DFT results

α-cristobalite SiO2(101) with 4.9 single silanols per nm², band of the C-C stretch of CH3 bonded to C (the lower in wavenumber of 2 such; one mode per cell) at the reacting site after the step O-HfCl3* + iPrOH → O-HfCl2(OiPr)* + HCl (earlier: HfCl4 binds at O-H and loses Cl as HCl), 1.6 nm² cell; r²SCAN+rVV10 (remark: not checked against measurements; the product may have lower forms); infrared intensity (per cell, field normal to the surface) 0.0 km/mol
2×2 adatom structure of clean Si(111), band of the umbrella of GeH3 bonded to Si (2 modes per cell) at the reacting site after the step Ge2H6(g) → GeH3* + GeH3* (at an adatom and the nearest rest atom (bare Si and bare Si)), lateral cell size 1.5 nm²; rev-vdW-DF2 (remark: not checked against measurements; the product may have lower forms); infrared intensity (per cell, field normal to the surface) 200 km/mol
β-Si₃N₄(0001) with NH₂ and NH coverages of 6.0 and 6.0 nm⁻², band of the umbrella of CH3 bonded to N (2 modes per cell) at the reacting site before the step N-Hf(NH2)(NEtMe)2* + NH3 → N-Hf(NH2)2(NEtMe)* + HNEtMe (earlier: Hf(NEtMe)4 binds at N-H and loses NEtMe as HNEtMe, then NH3 replaces the grafted group's NEtMe with NH2, releasing HNEtMe), lateral cell size 1.5 nm²; rev-vdW-DF2 (remark: not checked against measurements); infrared intensity (per cell, field normal to the surface) 0.2 km/mol